compound	space group	case	functional	remark	result	measured
δ-H2Ti	Fm-3m, No. 225	+2.4% [111] uniaxial strain	DFT-r2SCAN	without LO-TO splitting	highest optical phonon frequency at Γ 1364 cm⁻¹	-
FNiPSn	P4/mmm, No. 123	-	DFT-PBEsol	-	density of states within about 0.2 eV of the Fermi energy 1.090 states/eV per atom; average vF 2.298 10⁵ m/s; spin polarisation of the electronic states near the Fermi level -79.37 %; maximum spin magnetic moment on a single atom 0.691 μ_B	-
Bi2Cd3Cl8S2	C2/m, No. 12	-	r2SCAN+D3(BJ)	-	average of the 2 shortest interatomic distances from the Cd site 2.433 angstrom	-
CoFe	Pm-3m, No. 221	-	DFT-PBE	-	net magnetic moment μ 2.30 μB/atom	saturation moment per atom = 2.5 μB (0 K)